crystal & space group & case & theory & formation energy [eV] \\
\hline
intermetallic Hf$_{2}$Ni$_{3}$CuAl$_{2}$ & P3m1, No. 156 & neutral Ni$_\text{i}$, 32-atom supercell, referenced to the pure elements & MACE-MPA-0 (machine-learned potential) & -0.05 \\
GaB$_{4}$P$_{5}$ & Imm2, No. 44 & neutral V$_\text{B}$ (site 2 of 2), 30-atom supercell, referenced to the pure elements & SevenNet-l3i5 (machine-learned potential) & 2.33 \\
BaLaZnNbO6 & P1 & neutral O vacancy (site 2 of 6), 40-atom cell, from the pure elements & r²SCAN & 5.57 \\
K$_{5}$PdO$_{2}$I & P4/mmm, No. 123 & neutral V$_\text{I}$, 36-atom supercell, referenced to the pure elements & r2SCAN+D3(BJ) & 4.44 \\